h-boron nitride, Mg_B–N_B center, at the measured lattice, charge 0, spin 1/2, about C1 symmetry, nucleus: B with 3 N at 1.44 to 1.47 Å, 2.46 Å from the atom with the most spin
functional: HSE06
remark: in a test radical the isotropic part was over 25% off the all-electron value
principal ¹¹B hyperfine value (smallest in size): -1.58 MHz
principal ¹¹B hyperfine value (middle in size): 3.04 MHz
principal ¹¹B hyperfine value (largest in size): -5.79 MHz
core-polarization part of the isotropic ¹¹B hyperfine coupling: -3.09 MHz